First-principles data

At the a mean-field microkinetic model on rev-vdW-DF2 (worse than guessing on published processes) level, thermally driven ALD of rhodium on Rh(111) with [Rh(η5-C5H5)(η2-C2H4)2] in the first half-cycle and O3 in the second (doses: 10 Pa for 2 s then 100 Pa for 10 s, with 5 s purges) (remark: this model missed its lab check; depends on steps whose barriers are unknown; the model has no sink for the precursor's carbon, so any that stays limits growth; no sign that the precursor is stable; rests on which adsorbates are assumed to crowd each other; the precursor may go on decomposing, so the real window may end far lower; the film may be impure) shows an upper bound of the ALD temperature window, 50–400 °C scan of 400 °C.